Computed values

At the DFT-r2SCAN level, a (011)-oriented surface of orthorhombic CaCdO₂ (Pnma) (remark: perhaps lowered by a distortion) shows an E_surf of 1.1 J m-2.
According to DFT-r2SCAN, the (100) surface of LiPbB5O10 (P21/c) has an E_surf of 0.8 J m-2.
At the DFT-r2SCAN level, a (102)-oriented surface of monoclinic Lu₂TeSIBr (P2₁/m) shows an E_surf of 0.1 J m-2.
At the DFT-r2SCAN level, a (001)-oriented surface of triclinic Mg₅PtV₁₂O₃₆ (P1̄) (remark: perhaps lowered by a distortion) shows an E_surf of 0.9 J m-2.
According to DFT-r2SCAN, the (10-10) surface of YAg3Si2O7 (P63/m) has an E_surf of 1.0 J m-2.
According to DFT-r2SCAN, a (102)-oriented surface of tetragonal ZnGa₂GeP₄ (I4̄2m) has an E_surf of 0.9 J m-2.
According to DFT-r2SCAN, the (0001) surface of Ti4Al2ON (P-3m1) has an E_surf of 1.9 J m-2.
According to DFT-r2SCAN, the (01-12) surface of Sc2C (P-3m1) has an E_surf of 1.3 J m-2.
According to DFT-r2SCAN, a (022̄1)-oriented surface of rhombohedral Ti₃Mo₂Tc₂ (R3̄m) has an E_surf of 3.0 J m-2.
At the DFT-r2SCAN level, the (321) surface of Li4Pt7As6 (Im-3m) shows an E_surf of 0.9 J m-2.
According to r2SCAN+rVV10, a (001)-oriented surface of orthorhombic Tl₂TiO₃ (Pnma) (remark: perhaps lowered by a distortion) has an E_surf of 0.5 J m-2.
According to DFT-r2SCAN, a (301)-oriented surface of orthorhombic La₂Pt (Pnma) has an E_surf of 0.8 J m-2.
At the r2SCAN+rVV10 level, a (103̄)-oriented surface of monoclinic ZnBe₄Se₄S (P2₁) shows an E_surf of 0.6 J m-2.
According to DFT-PBEsol, the (11-22) surface of C14 HfAl2 (P63/mmc) has an E_surf of 1.8 J m-2.
According to DFT-r2SCAN, a (201)-oriented surface of monoclinic Ti₅V₄C₆ (C2/m) has an E_surf of 2.3 J m-2.
According to r2SCAN+rVV10, a (001)-oriented surface of layered monoclinic GeSe₂ has an E_surf of 0.1 J m-2.